Computed values

LAK on r²SCAN geometries run on amorphous InGaZnO4 (cooled at 270 K/ps), O atom (bonded to 3 Ga and 1 Zn at 1.91 to 2.12 Å), defect-free, quenched sample 8 (remark: such values missed their lab check; a learned potential made the glass) finished: electric quadrupole coupling constant C_Q of the O-17 nucleus = -3.12 MHz